Relaxed structures from a DFT study of the etch step (*O)SiF3 + HF(g) + H2O(g) → *OH + H2O(g) + SiF4(g) (HF breaking the last Si-O back bond, with H2O as the proton's relay; once the site has reacted with 1 HF) on amorphous SiO2 with 4.1 F per nm²

They can include metastable forms, forms that only their symmetry keeps from distorting, and reference structures, such as a clean host or a free molecule. Many lattices were held, and may come from another functional. Learned potentials proposed many of the starting structures, and made any amorphous part.

A slab (8 F, 10 H, 55 O and 29 Si atoms), relaxed in r2SCAN+rVV10 with the first 34 atoms held:
102
Lattice="12.0481 0 0 -0.1842 12.0409 0 0 0 25" pbc="T T F"
H 6.495 8.504 6
H 1.397 2.37 6.221
H 5.891 4.253 6.189
H 11.44 11.547 6.235
O 0.269 11.591 6.618
O 0.771 2.226 6.933
O 8.161 3.645 7.092
H 10.633 4.226 7.212
Si 6.606 3.958 7.436
Si 6.571 8.685 7.449
Si 0.771 0.764 7.654
O 7.192 10.182 7.744
H 2.94 4.14 7.884
Si 9.444 3.98 8.027
O 5.941 2.668 8.148
O 7.549 7.546 8.092
O 5.076 8.57 8.086
O 2.237 0.405 8.21
O 6.488 5.182 8.481
O 9.145 0.083 8.704
O 11.695 0.874 8.784
O 9.067 5.368 8.81
O 3.884 10.753 8.875
O 9.703 2.679 8.951
Si 7.654 6.183 8.968
Si 7.948 10.878 9.001
Si 3.326 0.06 9.347
Si 10.2 1.178 9.301
Si 4.285 9.267 9.312
O 8.806 9.659 9.647
O 2.968 8.441 9.835
O 6.863 11.426 10.101
O 5.329 9.28 10.562
O 2.308 11.819 10.685
Si 3.021 4.292 9.324
O 3.019 5.888 9.453
O 4.472 1.163 9.663
Si 5.361 2.516 9.66
O 4.388 3.749 9.993
O 1.816 3.564 10.132
O 7.302 6.467 10.51
Si 2.851 7.018 10.562
O 6.544 2.627 10.777
O 10.352 1.094 10.905
O 1.394 6.777 11.242
Si 9.163 9.472 11.23
O 10.638 10.031 11.518
O 11.759 3.27 11.552
O 4.117 7.032 11.586
O 9.068 3.197 11.721
Si 1.33 3.298 11.656
O 9.012 7.958 11.739
Si 7.099 11.509 11.711
Si 10.468 2.376 11.896
Si 4.986 8.381 11.92
Si 7.633 2.471 11.958
Si 7.69 7.035 11.973
Si 1.986 0.271 12.133
O 7.956 0.887 12.065
O 8.125 10.35 12.108
O 1.968 1.905 12.221
O 0.293 11.816 12.352
O 6.413 7.919 12.509
O 1.754 4.567 12.604
Si 1.186 6.097 12.702
O 5.837 11.398 12.735
Si 11.388 10.611 12.82
O 4.035 9.253 12.898
O 7.995 5.829 12.98
O 11.722 6.042 13.309
O 2.706 11.57 13.253
O 10.687 1.871 13.411
O 0.188 9.361 13.391
O 7.153 2.865 13.462
H 8.653 5.933 13.689
O 1.919 7.179 13.681
O 10.345 11.282 13.894
Si 3.339 10.251 13.966
Si 1.108 8.438 14.358
Si 5.836 11.454 14.373
Si 10.244 0.735 14.457
F 8.121 8.214 14.722
Si 7.363 1.956 14.782
O 6.138 0.923 14.916
O 8.721 1.083 14.878
Si 11.436 6.275 14.908
O 2.26 9.448 14.882
F 7.064 10.63 14.924
O 4.489 10.814 14.946
O 9.862 6.138 15.171
O 0.061 7.698 15.367
F 5.646 8.149 15.417
F 0.129 5.129 15.721
F 11.11 0.919 15.763
Si 7.105 7.75 15.812
H 9.622 5.517 15.921
F 7.323 2.933 16.026
F 7.145 6.193 15.974
H 8.642 3.922 16.97
O 9.428 4.464 17.124
H 10.168 3.85 17.189
F 7.48 8.407 17.177

A slab (8 F, 10 H, 55 O and 29 Si atoms), relaxed in r2SCAN+rVV10 with the first 34 atoms held:
102
Lattice="12.0481 0 0 -0.1842 12.0409 0 0 0 25" pbc="T T F"
H 6.495 8.504 6
H 1.397 2.37 6.221
H 5.891 4.253 6.189
H 11.44 11.547 6.235
O 0.269 11.591 6.618
O 0.771 2.226 6.933
O 8.161 3.645 7.092
H 10.633 4.226 7.212
Si 6.606 3.958 7.436
Si 6.571 8.685 7.449
Si 0.771 0.764 7.654
O 7.192 10.182 7.744
H 2.94 4.14 7.884
Si 9.444 3.98 8.027
O 5.941 2.668 8.148
O 7.549 7.546 8.092
O 5.076 8.57 8.086
O 2.237 0.405 8.21
O 6.488 5.182 8.481
O 9.145 0.083 8.704
O 11.695 0.874 8.784
O 9.067 5.368 8.81
O 3.884 10.753 8.875
O 9.703 2.679 8.951
Si 7.654 6.183 8.968
Si 7.948 10.878 9.001
Si 3.326 0.06 9.347
Si 10.2 1.178 9.301
Si 4.285 9.267 9.312
O 8.806 9.659 9.647
O 2.968 8.441 9.835
O 6.863 11.426 10.101
O 5.329 9.28 10.562
O 2.308 11.819 10.685
Si 3.016 4.295 9.326
O 3.003 5.89 9.462
O 4.472 1.165 9.662
Si 5.361 2.519 9.663
O 4.386 3.753 9.989
O 1.811 3.569 10.136
O 7.286 6.48 10.505
Si 2.844 7.022 10.573
O 6.536 2.634 10.792
O 10.35 1.091 10.903
Si 9.172 9.469 11.225
O 1.392 6.787 11.268
O 11.748 3.272 11.548
O 10.658 10.007 11.495
O 4.116 7.032 11.59
O 9.065 3.191 11.739
Si 1.318 3.301 11.659
O 8.997 7.961 11.746
Si 7.107 11.504 11.709
Si 10.466 2.368 11.9
Si 4.973 8.39 11.918
Si 7.629 2.466 11.972
Si 7.665 7.046 11.97
Si 1.998 0.276 12.136
O 7.957 0.884 12.058
O 8.15 10.36 12.104
O 1.962 1.91 12.219
O 0.312 11.798 12.347
O 6.399 7.939 12.524
O 1.73 4.567 12.618
Si 1.177 6.1 12.727
O 5.851 11.378 12.736
Si 11.411 10.585 12.797
O 3.995 9.275 12.855
O 7.969 5.844 12.979
O 11.709 6.063 13.334
O 2.73 11.603 13.268
O 10.707 1.844 13.405
O 0.217 9.331 13.351
O 7.161 2.83 13.49
H 8.631 6.02 13.677
O 1.926 7.164 13.712
O 10.366 11.244 13.872
Si 3.346 10.263 13.958
Si 10.281 0.697 14.447
Si 1.127 8.442 14.36
Si 5.882 11.396 14.375
Si 7.402 1.903 14.795
O 6.188 0.858 14.945
O 8.758 1.03 14.866
Si 11.326 6.388 14.893
O 2.261 9.472 14.879
F 7.104 10.543 14.882
O 4.528 10.755 14.941
O 9.727 6.489 14.983
F 4.613 7.506 15.096
F 5.927 5.352 15.29
F 7.123 7.646 15.442
O 0.069 7.738 15.382
F 11.165 0.859 15.74
F 11.829 5.204 15.814
H 9.243 6.179 15.787
Si 5.843 6.829 15.792
F 7.394 2.874 16.049
H 7.968 4.549 16.709
O 8.229 5.457 16.924
F 5.595 6.856 17.336
H 8.419 5.469 17.866

A slab (8 F, 10 H, 55 O and 29 Si atoms), relaxed in r2SCAN+rVV10 with the first 34 atoms held:
102
Lattice="12.0481 0 0 -0.1842 12.0409 0 0 0 25" pbc="T T F"
H 6.495 8.504 6
H 1.397 2.37 6.221
H 5.891 4.253 6.189
H 11.44 11.547 6.235
O 0.269 11.591 6.618
O 0.771 2.226 6.933
O 8.161 3.645 7.092
H 10.633 4.226 7.212
Si 6.606 3.958 7.436
Si 6.571 8.685 7.449
Si 0.771 0.764 7.654
O 7.192 10.182 7.744
H 2.94 4.14 7.884
Si 9.444 3.98 8.027
O 5.941 2.668 8.148
O 7.549 7.546 8.092
O 5.076 8.57 8.086
O 2.237 0.405 8.21
O 6.488 5.182 8.481
O 9.145 0.083 8.704
O 11.695 0.874 8.784
O 9.067 5.368 8.81
O 3.884 10.753 8.875
O 9.703 2.679 8.951
Si 7.654 6.183 8.968
Si 7.948 10.878 9.001
Si 3.326 0.06 9.347
Si 10.2 1.178 9.301
Si 4.285 9.267 9.312
O 8.806 9.659 9.647
O 2.968 8.441 9.835
O 6.863 11.426 10.101
O 5.329 9.28 10.562
O 2.308 11.819 10.685
Si 3.016 4.297 9.329
O 3.006 5.891 9.461
O 4.471 1.165 9.662
Si 5.358 2.517 9.659
O 4.387 3.752 9.991
O 1.813 3.576 10.148
O 7.29 6.487 10.494
Si 2.837 7.023 10.572
O 6.542 2.622 10.78
O 10.345 1.104 10.905
Si 9.162 9.454 11.233
O 1.379 6.789 11.253
O 11.733 3.292 11.539
O 10.641 9.992 11.544
O 4.108 7.034 11.589
Si 1.306 3.314 11.666
O 8.987 7.941 11.749
Si 7.104 11.503 11.71
O 9.055 3.214 11.765
Si 10.465 2.376 11.902
Si 4.978 8.382 11.92
O 7.983 0.878 12.046
Si 7.619 2.448 11.968
Si 7.649 7.034 11.972
Si 1.991 0.272 12.137
O 8.128 10.341 12.104
O 1.932 1.909 12.22
O 0.312 11.774 12.358
O 6.396 7.914 12.522
O 1.693 4.584 12.627
Si 1.156 6.128 12.725
O 5.85 11.419 12.738
H 8.616 5.2 12.764
Si 11.4 10.581 12.842
O 4.029 9.27 12.88
O 7.905 5.812 12.986
O 11.69 6.145 13.338
O 2.738 11.603 13.26
O 10.71 1.86 13.405
O 0.185 9.335 13.441
O 7.14 2.836 13.47
O 1.943 7.19 13.682
O 10.362 11.275 13.907
Si 3.37 10.276 13.964
Si 1.158 8.444 14.394
Si 5.892 11.434 14.382
Si 10.266 0.73 14.462
Si 7.382 1.949 14.809
O 8.746 1.086 14.867
Si 11.362 6.414 14.934
O 2.297 9.477 14.884
F 7.14 10.609 14.863
O 4.545 10.782 14.944
O 6.177 0.897 14.955
O 9.793 6.663 15.08
F 7.479 7.755 15.12
O 0.177 7.697 15.456
F 11.82 5.087 15.654
F 11.13 0.94 15.765
F 7.388 2.949 16.027
Si 8.599 7.146 16.039
F 7.937 5.932 16.783
F 9.014 8.295 17.014
H 10.447 3.13 17.151
H 8.971 3.592 17.214
O 9.838 3.71 17.623
H 10.255 5.194 17.721
F 10.454 6.143 17.727

A slab (8 F, 10 H, 55 O and 29 Si atoms), relaxed in r2SCAN+rVV10 with the first 34 atoms held:
102
Lattice="12.0481 0 0 -0.1842 12.0409 0 0 0 25" pbc="T T F"
H 6.495 8.504 6
H 1.397 2.37 6.221
H 5.891 4.253 6.189
H 11.44 11.547 6.235
O 0.269 11.591 6.618
O 0.771 2.226 6.933
O 8.161 3.645 7.092
H 10.633 4.226 7.212
Si 6.606 3.958 7.436
Si 6.571 8.685 7.449
Si 0.771 0.764 7.654
O 7.192 10.182 7.744
H 2.94 4.14 7.884
Si 9.444 3.98 8.027
O 5.941 2.668 8.148
O 7.549 7.546 8.092
O 5.076 8.57 8.086
O 2.237 0.405 8.21
O 6.488 5.182 8.481
O 9.145 0.083 8.704
O 11.695 0.874 8.784
O 9.067 5.368 8.81
O 3.884 10.753 8.875
O 9.703 2.679 8.951
Si 7.654 6.183 8.968
Si 7.948 10.878 9.001
Si 3.326 0.06 9.347
Si 10.2 1.178 9.301
Si 4.285 9.267 9.312
O 8.806 9.659 9.647
O 2.968 8.441 9.835
O 6.863 11.426 10.101
O 5.329 9.28 10.562
O 2.308 11.819 10.685
Si 3.015 4.296 9.331
O 2.992 5.889 9.479
O 4.47 1.166 9.663
Si 5.359 2.517 9.659
O 4.389 3.753 9.991
O 1.816 3.567 10.148
O 7.273 6.45 10.502
Si 2.836 7.027 10.585
O 6.545 2.621 10.779
O 10.357 1.107 10.904
Si 9.176 9.449 11.223
O 1.385 6.789 11.289
O 10.656 9.981 11.543
O 11.741 3.3 11.551
O 4.113 7.041 11.595
Si 1.314 3.308 11.669
O 9.007 7.915 11.654
Si 7.118 11.496 11.711
O 9.062 3.215 11.759
Si 10.472 2.377 11.905
Si 4.991 8.385 11.923
O 7.991 0.876 12.041
Si 7.628 2.446 11.962
Si 7.668 7.041 11.956
Si 1.995 0.267 12.139
O 8.141 10.332 12.096
O 1.932 1.902 12.224
O 0.325 11.757 12.373
O 6.416 7.922 12.519
O 1.724 4.572 12.632
H 8.638 5.236 12.827
Si 1.186 6.112 12.759
Si 11.399 10.569 12.849
O 5.875 11.41 12.755
O 4.05 9.271 12.893
O 7.947 5.876 13.029
O 2.759 11.609 13.252
O 10.715 1.86 13.407
O 11.739 6.072 13.434
O 7.154 2.84 13.464
O 0.178 9.318 13.455
O 1.962 7.19 13.707
O 10.359 11.272 13.899
Si 3.387 10.287 13.964
F 8.727 8.565 14.292
Si 1.175 8.454 14.404
Si 5.9 11.445 14.399
Si 10.277 0.725 14.464
Si 7.397 1.954 14.803
O 8.755 1.081 14.866
O 2.307 9.495 14.882
F 7.128 10.618 14.923
O 6.183 0.914 14.954
Si 11.436 6.391 15.019
O 4.547 10.8 14.953
O 9.875 6.555 15.293
O 0.218 7.711 15.492
Si 8.829 7.736 15.637
F 11.157 0.921 15.753
F 11.922 5.127 15.841
F 7.397 7.198 15.937
F 7.41 2.959 16.02
F 9.334 8.782 16.683
H 8.946 3.595 17.119
H 10.455 3.936 17.081
O 9.652 4.04 17.604
H 9.321 5.532 17.806
F 9.137 6.479 17.891

A slab (4 F, 8 H, 54 O and 28 Si atoms), relaxed in r2SCAN+rVV10 with the first 34 atoms held:
94
Lattice="12.0481 0 0 -0.1842 12.0409 0 0 0 25" pbc="T T F"
H 6.495 8.504 6
H 1.397 2.37 6.221
H 5.891 4.253 6.189
H 11.44 11.547 6.235
O 0.269 11.591 6.618
O 0.771 2.226 6.933
O 8.161 3.645 7.092
H 10.633 4.226 7.212
Si 6.606 3.958 7.436
Si 6.571 8.685 7.449
Si 0.771 0.764 7.654
O 7.192 10.182 7.744
H 2.94 4.14 7.884
Si 9.444 3.98 8.027
O 5.941 2.668 8.148
O 7.549 7.546 8.092
O 5.076 8.57 8.086
O 2.237 0.405 8.21
O 6.488 5.182 8.481
O 9.145 0.083 8.704
O 11.695 0.874 8.784
O 9.067 5.368 8.81
O 3.884 10.753 8.875
O 9.703 2.679 8.951
Si 7.654 6.183 8.968
Si 7.948 10.878 9.001
Si 3.326 0.06 9.347
Si 10.2 1.178 9.301
Si 4.285 9.267 9.312
O 8.806 9.659 9.647
O 2.968 8.441 9.835
O 6.863 11.426 10.101
O 5.329 9.28 10.562
O 2.308 11.819 10.685
Si 3.017 4.296 9.329
O 3 5.89 9.473
O 4.47 1.166 9.663
Si 5.363 2.518 9.663
O 4.388 3.753 9.99
O 1.815 3.576 10.147
O 7.281 6.484 10.5
Si 2.845 7.026 10.579
O 6.539 2.628 10.788
O 10.356 1.089 10.903
Si 9.172 9.465 11.226
O 1.394 6.797 11.282
O 11.744 3.276 11.545
O 10.658 10.001 11.505
O 4.119 7.038 11.594
O 9.065 3.189 11.74
Si 1.312 3.306 11.665
O 9 7.955 11.747
Si 7.11 11.505 11.709
Si 10.466 2.366 11.902
Si 4.985 8.39 11.922
O 7.969 0.881 12.048
Si 7.629 2.461 11.972
Si 7.665 7.043 11.964
Si 1.998 0.28 12.135
O 8.147 10.354 12.103
O 1.959 1.913 12.224
O 0.315 11.799 12.349
O 6.413 7.947 12.523
O 1.707 4.574 12.632
Si 1.169 6.111 12.738
O 5.857 11.387 12.741
Si 11.408 10.593 12.803
O 7.956 5.815 12.948
O 4.019 9.261 12.886
O 2.737 11.603 13.26
O 10.718 1.845 13.404
O 11.696 6.092 13.352
O 0.218 9.343 13.369
O 7.148 2.824 13.48
H 8.557 5.978 13.694
O 1.922 7.171 13.728
O 10.362 11.253 13.873
Si 3.364 10.277 13.962
Si 1.141 8.464 14.371
Si 5.895 11.413 14.382
Si 10.277 0.708 14.452
Si 7.401 1.932 14.813
O 8.756 1.046 14.861
Si 11.322 6.449 14.899
O 9.712 6.647 14.946
O 2.283 9.482 14.885
F 7.113 10.544 14.878
O 4.539 10.774 14.946
O 6.198 0.868 14.956
O 0.091 7.768 15.411
F 11.163 0.856 15.744
F 11.726 5.247 15.834
H 9.291 6.83 15.791
F 7.386 2.918 16.033

A slab (8 F, 10 H, 55 O and 29 Si atoms), relaxed in r2SCAN+rVV10 with the first 34 atoms held:
102
Lattice="12.0481 0 0 -0.1842 12.0409 0 0 0 25" pbc="T T F"
H 6.495 8.504 6
H 1.397 2.37 6.221
H 5.891 4.253 6.189
H 11.44 11.547 6.235
O 0.269 11.591 6.618
O 0.771 2.226 6.933
O 8.161 3.645 7.092
H 10.633 4.226 7.212
Si 6.606 3.958 7.436
Si 6.571 8.685 7.449
Si 0.771 0.764 7.654
O 7.192 10.182 7.744
H 2.94 4.14 7.884
Si 9.444 3.98 8.027
O 5.941 2.668 8.148
O 7.549 7.546 8.092
O 5.076 8.57 8.086
O 2.237 0.405 8.21
O 6.488 5.182 8.481
O 9.145 0.083 8.704
O 11.695 0.874 8.784
O 9.067 5.368 8.81
O 3.884 10.753 8.875
O 9.703 2.679 8.951
Si 7.654 6.183 8.968
Si 7.948 10.878 9.001
Si 3.326 0.06 9.347
Si 10.2 1.178 9.301
Si 4.285 9.267 9.312
O 8.806 9.659 9.647
O 2.968 8.441 9.835
O 6.863 11.426 10.101
O 5.329 9.28 10.562
O 2.308 11.819 10.685
Si 3.016 4.297 9.332
O 2.99 5.89 9.483
O 4.469 1.166 9.663
Si 5.359 2.518 9.659
O 4.39 3.755 9.99
O 1.818 3.569 10.151
O 7.266 6.444 10.501
Si 2.835 7.029 10.589
O 6.543 2.618 10.781
O 10.354 1.107 10.905
Si 9.177 9.449 11.223
O 1.384 6.794 11.295
O 11.738 3.301 11.543
O 10.655 9.982 11.545
O 4.114 7.042 11.598
O 9.004 7.912 11.642
Si 1.311 3.309 11.669
Si 7.118 11.495 11.71
O 9.059 3.215 11.76
Si 10.471 2.379 11.903
Si 7.668 7.039 11.95
Si 4.994 8.385 11.925
O 7.991 0.874 12.043
Si 7.626 2.444 11.965
Si 1.994 0.268 12.139
O 8.14 10.331 12.095
O 1.932 1.904 12.225
O 0.322 11.762 12.366
O 6.422 7.924 12.519
O 1.71 4.574 12.636
H 8.647 5.235 12.805
Si 1.175 6.115 12.762
Si 11.401 10.572 12.848
O 5.875 11.408 12.753
O 4.052 9.27 12.895
O 7.963 5.878 13.025
O 2.756 11.607 13.254
O 10.719 1.87 13.407
O 11.724 6.084 13.434
O 0.193 9.326 13.445
O 7.153 2.834 13.468
O 1.954 7.185 13.717
O 10.371 11.283 13.901
Si 3.387 10.286 13.965
F 9.026 8.689 14.26
Si 1.176 8.459 14.404
Si 5.906 11.433 14.397
Si 10.288 0.734 14.466
Si 7.403 1.948 14.806
O 8.765 1.085 14.871
O 2.311 9.493 14.887
F 7.132 10.591 14.907
O 6.198 0.898 14.96
Si 11.416 6.413 15.016
O 4.55 10.798 14.953
O 9.86 6.578 15.324
O 0.204 7.73 15.489
F 7.342 7.416 15.605
Si 8.848 7.818 15.578
F 11.167 0.931 15.755
F 11.9 5.15 15.845
F 7.407 2.952 16.023
F 9.268 8.807 16.714
H 8.943 3.647 17.084
H 10.4 4.174 17.053
O 9.576 4.204 17.555
H 9.012 5.616 17.644
F 8.649 6.517 17.681

A slab (8 F, 10 H, 55 O and 29 Si atoms), relaxed in r2SCAN+rVV10 with the first 34 atoms held:
102
Lattice="12.0481 0 0 -0.1842 12.0409 0 0 0 25" pbc="T T F"
H 6.495 8.504 6
H 1.397 2.37 6.221
H 5.891 4.253 6.189
H 11.44 11.547 6.235
O 0.269 11.591 6.618
O 0.771 2.226 6.933
O 8.161 3.645 7.092
H 10.633 4.226 7.212
Si 6.606 3.958 7.436
Si 6.571 8.685 7.449
Si 0.771 0.764 7.654
O 7.192 10.182 7.744
H 2.94 4.14 7.884
Si 9.444 3.98 8.027
O 5.941 2.668 8.148
O 7.549 7.546 8.092
O 5.076 8.57 8.086
O 2.237 0.405 8.21
O 6.488 5.182 8.481
O 9.145 0.083 8.704
O 11.695 0.874 8.784
O 9.067 5.368 8.81
O 3.884 10.753 8.875
O 9.703 2.679 8.951
Si 7.654 6.183 8.968
Si 7.948 10.878 9.001
Si 3.326 0.06 9.347
Si 10.2 1.178 9.301
Si 4.285 9.267 9.312
O 8.806 9.659 9.647
O 2.968 8.441 9.835
O 6.863 11.426 10.101
O 5.329 9.28 10.562
O 2.308 11.819 10.685
Si 3.023 4.292 9.324
O 3.017 5.887 9.454
O 4.471 1.164 9.662
Si 5.362 2.516 9.661
O 4.391 3.751 9.992
O 1.82 3.56 10.131
O 7.292 6.472 10.508
Si 2.85 7.018 10.564
O 6.54 2.62 10.785
O 10.35 1.097 10.905
O 1.394 6.775 11.246
Si 9.156 9.47 11.233
O 11.756 3.273 11.537
O 10.628 10.031 11.526
O 4.12 7.029 11.583
O 9.06 3.196 11.728
Si 1.326 3.295 11.653
O 9.002 7.957 11.742
Si 7.094 11.509 11.707
Si 10.466 2.381 11.895
Si 4.985 8.38 11.918
Si 7.63 2.463 11.966
Si 7.675 7.037 11.974
Si 1.986 0.27 12.132
O 7.96 0.88 12.068
O 8.114 10.346 12.109
O 1.965 1.904 12.221
O 0.295 11.811 12.338
O 6.411 7.935 12.52
O 1.748 4.562 12.604
Si 1.176 6.089 12.703
O 5.815 11.411 12.712
Si 11.387 10.614 12.82
O 4.021 9.246 12.892
O 7.976 5.839 12.988
O 11.71 6.03 13.304
O 2.702 11.57 13.259
O 10.697 1.888 13.411
O 0.188 9.363 13.389
O 7.146 2.838 13.475
H 8.661 5.959 13.674
O 1.909 7.17 13.684
O 10.367 11.307 13.897
Si 3.327 10.242 13.962
Si 5.836 11.424 14.349
Si 1.096 8.428 14.355
Si 10.274 0.757 14.47
Si 7.38 1.929 14.795
F 9.302 8.944 14.811
F 7.062 10.547 14.823
O 6.174 0.871 14.938
O 8.746 1.078 14.887
Si 11.378 6.282 14.891
O 2.253 9.436 14.883
O 4.497 10.778 14.939
O 9.783 6.224 15.042
O 0.039 7.691 15.355
F -0.002 5.131 15.744
F 11.154 0.932 15.762
H 9.299 5.89 15.854
F 7.318 2.918 16.03
Si 8.908 9.023 16.317
F 7.509 8.345 16.537
H 7.86 4.606 16.782
F 8.896 10.507 16.802
O 8.286 5.447 17
H 7.574 6.094 17.072
F 9.931 8.244 17.206

A slab (8 F, 10 H, 55 O and 29 Si atoms), relaxed in r2SCAN+rVV10 with the first 34 atoms held:
102
Lattice="12.0481 0 0 -0.1842 12.0409 0 0 0 25" pbc="T T F"
H 6.495 8.504 6
H 1.397 2.37 6.221
H 5.891 4.253 6.189
H 11.44 11.547 6.235
O 0.269 11.591 6.618
O 0.771 2.226 6.933
O 8.161 3.645 7.092
H 10.633 4.226 7.212
Si 6.606 3.958 7.436
Si 6.571 8.685 7.449
Si 0.771 0.764 7.654
O 7.192 10.182 7.744
H 2.94 4.14 7.884
Si 9.444 3.98 8.027
O 5.941 2.668 8.148
O 7.549 7.546 8.092
O 5.076 8.57 8.086
O 2.237 0.405 8.21
O 6.488 5.182 8.481
O 9.145 0.083 8.704
O 11.695 0.874 8.784
O 9.067 5.368 8.81
O 3.884 10.753 8.875
O 9.703 2.679 8.951
Si 7.654 6.183 8.968
Si 7.948 10.878 9.001
Si 3.326 0.06 9.347
Si 10.2 1.178 9.301
Si 4.285 9.267 9.312
O 8.806 9.659 9.647
O 2.968 8.441 9.835
O 6.863 11.426 10.101
O 5.329 9.28 10.562
O 2.308 11.819 10.685
Si 3.021 4.292 9.324
O 3.014 5.887 9.453
O 4.472 1.164 9.661
Si 5.361 2.516 9.661
O 4.39 3.751 9.992
O 1.818 3.558 10.129
O 7.293 6.471 10.508
Si 2.848 7.018 10.564
O 6.54 2.622 10.785
O 10.35 1.097 10.905
O 1.392 6.777 11.246
Si 9.155 9.47 11.233
O 11.756 3.274 11.54
O 10.628 10.031 11.524
O 4.119 7.029 11.582
O 9.061 3.197 11.727
Si 1.327 3.295 11.652
O 9.001 7.957 11.742
Si 7.094 11.51 11.707
Si 10.466 2.381 11.896
Si 4.985 8.379 11.918
Si 7.631 2.464 11.966
Si 7.676 7.036 11.975
Si 1.986 0.271 12.132
O 7.961 0.881 12.065
O 8.113 10.346 12.109
O 1.967 1.904 12.22
O 0.294 11.813 12.336
O 6.411 7.933 12.52
O 1.751 4.564 12.6
Si 1.177 6.09 12.704
O 5.814 11.415 12.711
Si 11.388 10.615 12.818
O 4.021 9.247 12.89
O 7.978 5.837 12.988
O 11.712 6.028 13.308
O 2.702 11.57 13.259
O 10.695 1.887 13.412
O 0.192 9.364 13.383
O 7.147 2.838 13.475
H 8.66 5.956 13.677
O 1.91 7.171 13.685
O 10.368 11.305 13.896
Si 3.328 10.243 13.961
Si 5.835 11.428 14.348
Si 1.097 8.43 14.354
Si 10.272 0.754 14.47
Si 7.381 1.93 14.794
F 9.288 8.93 14.795
F 7.062 10.551 14.819
O 6.172 0.875 14.938
O 8.743 1.073 14.882
Si 11.381 6.284 14.895
O 2.254 9.438 14.882
O 4.499 10.778 14.938
O 9.787 6.217 15.048
O 0.038 7.697 15.353
F 11.149 0.93 15.763
F 0.009 5.142 15.753
H 9.31 5.89 15.866
F 7.328 2.919 16.03
Si 8.907 9.041 16.303
F 7.507 8.374 16.547
H 7.875 4.605 16.812
F 8.913 10.534 16.76
O 8.308 5.442 17.029
H 7.601 6.089 17.132
F 9.931 8.269 17.198

A slab (8 F, 10 H, 55 O and 29 Si atoms), relaxed in r2SCAN+rVV10 with the first 34 atoms held:
102
Lattice="12.0481 0 0 -0.1842 12.0409 0 0 0 25" pbc="T T F"
H 6.495 8.504 6
H 1.397 2.37 6.221
H 5.891 4.253 6.189
H 11.44 11.547 6.235
O 0.269 11.591 6.618
O 0.771 2.226 6.933
O 8.161 3.645 7.092
H 10.633 4.226 7.212
Si 6.606 3.958 7.436
Si 6.571 8.685 7.449
Si 0.771 0.764 7.654
O 7.192 10.182 7.744
H 2.94 4.14 7.884
Si 9.444 3.98 8.027
O 5.941 2.668 8.148
O 7.549 7.546 8.092
O 5.076 8.57 8.086
O 2.237 0.405 8.21
O 6.488 5.182 8.481
O 9.145 0.083 8.704
O 11.695 0.874 8.784
O 9.067 5.368 8.81
O 3.884 10.753 8.875
O 9.703 2.679 8.951
Si 7.654 6.183 8.968
Si 7.948 10.878 9.001
Si 3.326 0.06 9.347
Si 10.2 1.178 9.301
Si 4.285 9.267 9.312
O 8.806 9.659 9.647
O 2.968 8.441 9.835
O 6.863 11.426 10.101
O 5.329 9.28 10.562
O 2.308 11.819 10.685
Si 3.009 4.302 9.333
O 2.986 5.896 9.48
O 4.467 1.167 9.661
Si 5.356 2.519 9.659
O 4.382 3.754 9.987
O 1.807 3.598 10.166
O 7.307 6.468 10.509
Si 2.836 7.031 10.59
O 6.536 2.62 10.781
O 10.353 1.097 10.901
Si 9.178 9.448 11.224
O 1.39 6.81 11.308
O 10.668 9.978 11.501
O 11.727 3.294 11.553
O 4.114 7.04 11.598
O 9.055 3.188 11.743
Si 1.294 3.326 11.681
O 9.002 7.936 11.75
Si 7.119 11.493 11.706
Si 10.464 2.365 11.913
Si 4.982 8.392 11.92
O 7.974 0.872 12.049
Si 7.622 2.446 11.964
Si 7.658 7.038 11.983
Si 2.001 0.292 12.134
O 8.156 10.343 12.099
O 1.943 1.926 12.224
O 0.325 11.79 12.351
O 6.407 7.945 12.513
O 1.67 4.592 12.663
O 5.869 11.376 12.736
Si 1.168 6.143 12.777
Si 11.422 10.577 12.795
O 4.018 9.278 12.871
O 7.844 5.893 13.087
H 8.609 5.31 13.176
O 0.259 9.339 13.345
O 2.766 11.64 13.256
O 10.753 1.788 13.384
O 11.704 6.179 13.418
O 7.134 2.824 13.465
O 1.963 7.191 13.746
O 10.363 11.216 13.869
Si 3.393 10.308 13.951
F 9.708 4.237 14.345
Si 10.288 0.678 14.444
Si 1.194 8.501 14.373
Si 5.926 11.409 14.376
O 8.771 1.058 14.848
Si 7.408 1.929 14.791
O 6.208 0.868 14.941
Si 11.296 6.609 14.937
O 2.315 9.532 14.886
F 7.166 10.576 14.868
O 4.574 10.77 14.942
O 9.749 7.02 15.041
H 9.807 3.898 15.27
F 7.272 7.809 15.299
O 0.164 7.855 15.451
F 11.179 0.805 15.734
F 11.607 5.427 15.949
F 7.351 2.897 16.033
Si 8.466 7.089 15.992
F 8.019 5.65 16.441
O 9.918 3.375 16.638
H 9.07 3.567 17.059
H 10.59 3.897 17.091
F 8.823 7.873 17.305
